Simulation summary

According to r2SCAN+rVV10, a slab model of the monoclinic Hf0.5Zr0.5O2 (011) surface (P21/c, free-standing, 8 cation layers) (alternately stacked Hf and Zr planes, 2 Cl replacing one O at a coverage of 1 substitution(s) per 38 Å² cell on each face) (remark: not checked against measurements) has a surface energy (mean of both faces, relative to the crystal and free HCl and H2O at 0 K) of 0.66 J/m^2, a relative energy (references: monoclinic P21/c bulk, free HCl and free H2O, 0 K) of 192.7 meV per cation, an energy of the exchange reaction between the bare film and HCl, evolving H2O, per O replaced by 2 Cl (negative if exothermic) of -2.889 eV, an absolute electrostatic potential energy difference between the vacuum regions on either side of the slab of 0.04 eV and a Δ(E_vac − E_VBM) relative to the bare film (bulk VBM, mean of the two faces) of 2.44 eV.
At the one-shot HSE06 on r2SCAN+rVV10 orbitals and geometries level, a slab model of the tetragonal ZrO2 (001) surface (P42/nmc, free-standing, 6 cation layers) (Miller indices referred to a 3.6 × 3.6 × 5.2 Å cell, clean surface) (remark: not checked against measurements; it may have no barrier to the lower form; only metastable) shows a surface energy (mean of both faces) of 1.27 J/m^2 and an excess energy over the monoclinic bulk crystal (space group P21/c) of 437.9 meV per cation.